compound  space group  measured  method  remark  result
lead sulfide  P6$_{3}$/mmc  PbS (cubic, Fm-3m): density 7.5 g/cm³; PbS (rocksalt, Fm-3m): smallest direct gap 0.41 eV (300 K, direct)  HSE06  -  computed E$_{g}$^dir 0.30 eV; density 7.38 g/cm3
V$_{4}$MoO$_{13}$  Pmm2  -  r2SCAN  without LO-TO splitting  highest optical phonon frequency at Γ 1047 1/cm